We ran ωB97X-D3(BJ) on gaseous Ru(PF3)4 (name: tetrakis(trifluorophosphine)ruthenium) and found that its Hirshfeld charge of the ruthenium atom is -0.05 e, its least positive Hirshfeld charge on one trifluorophosphine ligand is -0.05 e and its most positive Hirshfeld charge on one trifluorophosphine ligand is 0.07 e.
We ran RPBE//rev-vdW-DF2 on atomic H on O-precovered Ru(0001) (10.1 O/nm²) (periodic surface cell of 1.59 square nanometres) (remark: the same calculation in rev-vdW-DF2 missed its lab check on clean surfaces) and found that its formation energy referenced to gas-phase H$_2$ is -0.12 eV.
When off-center Cl on Al's site in Al2La (Fd-3m) is calculated with RPBE (remark: not checked against measurements), the ΔE$_f$ relative to the most stable Cl site (Al-rich limit set by E$_f$ = 0 for a native defect) is 2.12 eV, the ΔE$_f$ relative to the most stable Cl site (La-rich limit set by E$_f$ = 0 for a native defect) is 0.00 eV and the ΔE$_f$ relative to the most stable Cl site (midpoint chemical potentials) is 0.39 eV.
We ran r²SCAN+rVV10 on 3-hexyne adsorbed on Si(100)-(2×1), with one Cl on each dimer atom (coverage 0.85 per nm², intact) (remark: not checked against measurements; at best metastable, as a reacted form is lower in r2SCAN+rVV10) and found that its binding energy to the surface (negative if bound) is -0.41 eV.